Computed values

Crystal  Symmetry  Theory  Cell volume per atom [A^3/atom]
BaKNiF6  P312  DFT (PBEsol)  17.0